Calculated properties

We ran r2SCAN meta-GGA on Lu₃FrF₁₀ (No. 156) and found that its mean Bader basin volume (Fr) is 40.5 Å³, its mean Bader basin volume (Lu) is 11.5 Å³ and its mean Bader basin volume (F) is 15.9 Å³.
When LiBaAgSiS4 (I-4) is calculated with r2SCAN meta-GGA, the electron density of states mass is 0.48 m_e, the effective density of conduction states at 300 K is 8.5e+18 per cm³, the distance to the next conduction band is 1.34 eV, the hole mass is 0.87 m_e, the hole density of states mass is 0.83 m_e and the effective density of valence states at 300 K is 1.9e+19 per cm³.